Compound, Space group, System, Method, Remark, Result, measured
Sc3TeSe, P21/m, "(010) surface, 5.8 Å film", PBEsol, doubtful: the cell's symmetry or starting geometry may have kept it from a lower structure, work function Φ 3.3 eV, -
ScZn3GaO6, R3m, "neutral antisite Ga on the Zn sublattice (site 3 of 3), 33-atom cell, from the pure elements", SevenNet-0 (machine-learned potential), -, ΔE_f -0.1 eV, -
(100)-oriented LaAg2Al2 surface, I4/mmm, 6.7 Å film, MACE-MPA-0 (machine-learned potential), -, surface energy γ 1.0 J/m^2, -
Cs2Zn3S4, Ibam, "Ga at the Zn position (site 2 of 2), 1 in 12", PBEsol, -, net μ_spin per cell 1 μB; maximum site-projected spin moment 0.241 μB, -
MnCo3Ga2, Cmmm, -, r2SCAN, -, density of states within about 0.4 eV of the Fermi energy 0.675 states/eV per atom; spin polarization ratio near the Fermi energy -6.75 %; maximum site-projected spin moment 3.361 μB, -
ZrSnS2Se2, Cc, "neutral S vacancy (3-fold site), 24-atom cell", B3LYP, -, theoretical largest energy gap near the Fermi level 0.868 eV; theoretical ε(lowest unoccupied) − ε(highest occupied) 0.868 eV, -
Ba2SrIn2As3P, Cm, -, HSE06, -, formation energy referenced to the C2/m phases of Ba2SrIn2As4 and Ba2SrIn2P4 5.722 meV per atom, -
diamond cubic silicon, Fd-3m, -, LAK, -, theoretical minimum direct band gap 2.966 eV, "smallest direct gap 3.35 eV (crystalline silicon, E0' transition)"
Co4PdNi, Amm2, -, HSE06, doubtful: it includes the strain energy of another functional's geometry, E_form 0.0 eV atom⁻¹, -
Ge4SSe3, Cmc2_1, "free-standing 2D crystal, 2 layers", LDA, -, average electron effective mass 0.23 m0, -
SnGe2, I4_1/amd, "As at the Sn position, 1 in 10", r2SCAN, -, ΔE_sub 0.3 eV, -
(001)-oriented Mn4GeS8 surface, F-43m, 9.3 Å film, PBEsol, -, work function Φ 5.0 eV, -
K3H2F, P-3m1, -, GW (G₀W₀@PBEsol), -, theoretical bandgap 6.0 eV, -
Zr2Sn, I4/mcm, "(101) surface, 10.9 Å film", v2-sregTM, -, density of states within about 0.2 eV of the Fermi energy 0.822 states/eV per atom, -
Ag2HgSnS2Se2, P1, -, PBEsol, -, volume 26 A^3/atom, -
YWB4, Pbam, -, r2SCAN, -, volume 11 A^3/atom, -